DFT results

| Crystal | Symmetry | System | Functional | Result |
|---|---|---|---|---|
| CoCuSnBi | P3m1, no. 156 | on the lattice of AuCuSnBi | GGA-PBE | avg. NN distance rNN 2.678 Å; average distance from the Co site to its 8 nearest neighbors 2.774 Å |
| ordered ZnS0.875Se0.125 | P3m1, no. 156 | +1.5% biaxial strain in the (0001) plane, other dimensions held | GGA-PBE | avg. NN distance rNN 2.377 Å; minimum first-shell coordination distance d_min of Zn 2.363 Å; distance from Zn to its farthest first-shell neighbor 2.491 Å |
| Lu4CoSn8 | Pmm2 | +1% biaxial strain in the (001) plane, other dimensions held | r²SCAN | avg. NN distance rNN 2.899 Å; minimum first-shell coordination distance d_min of Sn 2.421 Å; distance from Sn to its farthest first-shell neighbor 3.746 Å |
| GaAlPBi | Pmm2, no. 25 | on the lattice of GaAlPSb | GGA-PBEsol | avg. NN distance rNN 2.453 Å; average distance from the Bi site to its 4 nearest neighbors 2.635 Å |